[AM05] BiSnBa2O6 in Fm-3m, neutral Sn-on-Bi antisite, supercell size: 40 atoms: density of states N(E) averaged over approximately EF ± 0.4 eV = 0.091 states/eV per atom
[EV93] Ag2LiCsBr4 in I222: directionally averaged hole effective mass (harmonic mean) = 0.994 m_0
[LDA] LiBr in F-43m, Te substituting for Br, 1 in 27: total magnetization of the cell = 1 Bohr magnetons, maximum site-projected spin moment = 0.329 Bohr magnetons
[HSE06+D3(BJ)] ZnIn2Se4 (zinc indium selenide) in P3m1, two-dimensional (2D) nanosheet, 1-layer slab (remark: doubtful: the run may have ended in a false, metastable or unconverged electronic or spin state): ionization potential (IP) = 6.87 eV
[AM05] BiVO4 (bismuth vanadium tetraoxide) in C2, (100) face, 9.5 Å slab (remark: doubtful: it includes the strain energy of another functional's geometry): surface formation energy = 0.49 J/m2
[HSE06] NiTaP (010) surface in Pnma, 3.6 Å slab: work function Φ = 4.53 eV
[HSE06] Ti5Si4 in P41212, Hf incorporated on the Ti sublattice (14-fold site), on 1 of 20 sublattice sites: density of states N(E) averaged over approximately EF ± 0.4 eV = 0.452 states/eV per atom
[r²SCAN] NiMgCaGe2 in I-4m2, Sc incorporated on the Ca sublattice, on 1 of 5 sublattice sites: density of states N(E) averaged over approximately EF ± 0.4 eV = 0.371 states/eV per atom
[N12] AlZn2AgSc4 (10-10) surface in R-3m, 6.8 Å slab (remark: doubtful: it includes the strain energy of another functional's geometry): surface formation energy = 1.61 J/m2
[MN12-SX] InRhZrMg in F-43m: theoretical width of the largest electronic gap close to EF = 0.855 eV, theoretical energy gap between occupied and unoccupied states = 0.855 eV
[HSE06] BaIrCu in C2/m, Sr substituting for Ba, 1 in 12: ΔE_sub = -0.11 eV
[HSE06] wurtzite CdSe in P63mc, Ti substituting for Cd, 12.5% Ti: theoretical width of the largest electronic gap close to EF = 1.137 eV, theoretical energy gap between occupied and unoccupied states = 0.412 eV, total magnetization of the cell = 1.999 Bohr magnetons, maximum site-projected spin moment = 1.603 Bohr magnetons [measured: undoped CdSe (P63mc): band gap 1.7 eV (300 K)]
[r²SCAN] Na3Ba3PBi2 (10-10) surface in P-62m, 7.2 Å slab: ionization potential (IP) = 2.99 eV
[PBEsol] AgAuCa2 in Fm-3m, neutral vacant Au site, supercell size: 32 atoms: density of states N(E) averaged over approximately EF ± 0.4 eV = 0.638 states/eV per atom
[optB88-vdW] FeSrB (100) surface in P4/nmm, 9.2 Å slab: work function Φ = 2.54 eV
[PBEsol] Ni2WTi3 (110) surface in P4/mmm, 6.6 Å slab: density of states N(E) averaged over approximately EF ± 0.2 eV = 1.365 states/eV per atom